Simulation summary

At the DFT (r2SCAN) level, PbFCl-type BaFI (-2.25% [110] uniaxial strain) (remark: doubtful: it relaxed to a cell whose proportions differ from the given one's by over 8%) shows a lowest optical phonon at the zone centre (negative if imaginary) of 62.80 cm⁻¹, a mean electronic relative permittivity of 3.464 and a long-wavelength refractive index (mean over directions) of 1.861.
At the SevenNet-l3i5 (machine-learned potential) level, CaTi2GeO6 (space group Fm-3m) shows a lowest optical phonon at the zone centre (negative if imaginary) of -240.4 cm⁻¹.